Formula  Space group  System  Theory  Remark  Result
wurtzite Al₀.₆₇Sc₀.₃₃N:Ti with 6.25% cation-site substitution and 2.08% of cation sites vacant for charge compensation  -  no applied stress, one SQS realization with cell contents Al₂₈Sc₁₆Ti₃N₄₈  DFT (LDA)  not checked against measurements  lattice constant a 3.313 Å; lattice constant c 4.690 Å
InGaZnO₄ in a low-density amorphous state at 5.53 g/cm³  -  O atom (bonded to 2 Ga; 3.35 Å from the defect) at an O vacancy holding one H (charge +1; as H on metal; the missing O was bonded to 3 Ga and 1 Zn; nearest metals Ga at 2.1 Å, Zn at 2.2 Å, Ga at 2.4 Å, Ga at 2.5 Å and Ga at 3.1 Å)  LAK on r2SCAN geometries  such values missed their lab check; a learned potential made the glass; the structure isn't a minimum in HSE06  quadrupole coupling C_Q of ¹⁷O 4.75 MHz
bare anatase TiO2(101)  -  ordered monolayer of the sulfonic acid C18H38O3S (R-SO3H → RSO3* + H*, R = octadecyl, H* on a surface anion), 2.58 molecules per nm², 1 per cell  optB88-vdW on rev-vdW-DF2 geometries  this kind of calculation missed its lab check; such changes were mostly too negative  change in work function on coating (the step in the vacuum level, with no band bending) -0.13 eV
Ga dangling bond with two As and one O back-bond near the Al₂O₃/Ga-terminated GaAs(001) interface  -  in GaAs, 0.5 Å from the lower cation-terminated GaAs(001)/Al₂O₃ interface (no. 2)  hybrid DFT (HSE06)  one site in one model  net spin moment (charge state 0) 1 μB; length of the Ga atom's shortest bond, to O (charge state 0) 1.912 Å; intrinsic atomic orbital (IAO) charge of the Ga atom (charge state 0) 0.29 e; largest Hirshfeld spin of one atom, on Ga (charge state 0) 0.47 μB
a free-standing (001) film of 2 cation layers cut from tetragonal (P42/nmc) HfO2  -  indexed on a 3.6 × 3.6 × 5.2 Å cell, with 2 × (O replaced by 2 F) on each face per 25 Å² cell  r2SCAN+rVV10  not checked against measurements; the film left that phase as it relaxed, and what it became depends on the search  excess stress per face along the cell's 5.04 Å edge (positive if tensile) 0.38 N/m; excess stress per face perpendicular to the cell's 5.04 Å edge (positive if tensile) -2.64 N/m; magnitude of the shear excess stress per face along the cell's 5.04 Å edge 0.01 N/m
RhAl intermetallic  No. 221  unsupported 0.63-nm-thick nanosheet with (110) faces, made, slab of 3 atomic layers, ordered H adlayer (8 atoms/nm²) on the top surface  RPBE on rescaled r2SCAN geometries  -  density of states at the Fermi level (per atom of the conductor) 0.454 states/(eV atom)
clean SnO₂(110) (rutile)  -  in-plane supercell area: 1.29 nm2  r2SCAN+rVV10  sensitive to the slab's thickness  highest occupied level of the slab's upper half (relative to vacuum) -7.85 eV; lowest unoccupied level of the slab's upper half (relative to vacuum) -6.41 eV
clean RuAl(110) slab  -  surface Al atom (bonded to 6 Ru and 3 Al, and to Cl of the adsorbate; level with the adsorbate-free surface's top heavy atom) beside reacted HCl (split into Cl (on Al and Ru) and H (on Ru)), areal coverage of 1.00 per square nanometer  RPBE ΔSCF on r2SCAN+rVV10 geometries  its lab check passed, but had no case like this; other products may be lower  core-level Al 2p3/2 binding-energy shift (relative to the substrate's own line) 0.64 eV
a-InGaZnO (In:Ga:Zn = 2:1:2)  -  O atom (bonded to 1 In, 1 Ga and 1 Zn; 2.77 Å from the defect) at an O vacancy holding one H (charge +1; as H on metal; the missing O was bonded to 2 In, 1 Ga and 1 Zn; nearest metals Zn at 1.9 Å, In at 2.2 Å, Ga at 2.4 Å, In at 2.6 Å and Zn at 3.1 Å)  LAK on r2SCAN geometries  such values missed their lab check; a learned potential made the glass  quadrupole coupling C_Q of ¹⁷O 4.73 MHz
S at the Rh(111)/TaN(0001) coincidence interface with N-terminated WC-type TaN  -  solute coverage 1 atom per 1.00 nm², 16:13 coincidence cell, 13.9° rotation, TaN strained 1.5% and 1.5%  RPBE  not checked against measurements; an idealized interface, with no sites tried inside the TaN  segregation energy from a substitutional site in bulk Rh (negative if bound) (most stable site) -1.36 eV
vapor-phase C₄F₁₀ splitting into two neutral C₂F₅ species  -  parent molecule: decafluorobutane  PBE0-D3(BJ)//ωB97X-D3(BJ)  not checked against measurements  bond dissociation energy at 0 K 3.42 eV
InSb  F-43m  coherent twin boundary on (111), a rotation twin, under 2% compressive biaxial strain in the plane, repeated every 34 Å  DFT (r2SCAN)  not checked against measurements; a shift away from the gap comes only from the repetition  calculated band gap narrowing -0.003 eV; valence band edge relative to the perfect crystal's 0.007 eV; conduction band edge relative to the perfect crystal's 0.010 eV
the transition state of the gas-phase addition MoOCl4 + N2H4 → Mo(NH2NH)(OH)Cl4  -  singlet path  ωB97X-D3(BJ)  -  H-N distance (breaking bond) 1.32 Å; H-N Mayer bond order (breaking bond) 0.37; Mo-N distance (forming bond) 2.15 Å; Mo-N Mayer bond order (forming bond) 1.34; H-O distance (forming bond) 1.19 Å; H-O Mayer bond order (forming bond) 0.52
amorphous SiO₂ with a surface concentration of 1.4 free –OH sites/nm²  -  etch step (*O)3Si(OH) + HF(g) → (*O)2SiF(OH) + *OH (HF breaking the Si-O back bond), at the Si atom initially coordinated to four O atoms at 1.62, 1.64, 1.64 and 1.66 Å, breaking the 1.64 Å bond, 1.45 nm² supercell  HSE06-D3(BJ)//r2SCAN+rVV10 with a ωB97M-V cluster correction  not checked against measurements; a lower adsorbed state, with the proton already passed, may exist; one patch of a glass that a learned potential made; one site of one small amorphous model; the surface is metastable, as it has a lower form  adsorption energy before reaction (negative if bound) -0.57 eV
β-Ga2O3  C2/m  Pb on Ga's site, on the 4i site with 6 O neighbours at a mean 2.00 Å  DFT (r2SCAN)  -  Bader charge of the Pb atom (defect charge +1) 2.21 e; Bader charge of the Pb atom (defect charge 0) 1.76 e; Bader charge of the Pb atom (defect charge -1) 1.40 e
amorphous In-Ga mixed oxide with a molar In-to-Ga ratio of 3:1  -  In atom (neighbours O at 2.14, 2.20, 2.21, 2.33, 2.41 and 2.48 Å; H at 1.84 Å; nearest metal In at 3.33 Å; 1.84 Å from the defect) at interstitial H (charge -1; as H on metal; nearest metals In at 1.8 Å, In at 2.0 Å, Ga at 2.8 Å, In at 3.0 Å and Ga at 3.7 Å)  HSE06 on r2SCAN geometries  such values missed their lab check, which had only other elements; a learned potential made the glass; usually not the lowest form at this charge  quadrupole coupling C_Q of ¹¹⁵In 219 MHz; field-gradient asymmetry η 0.60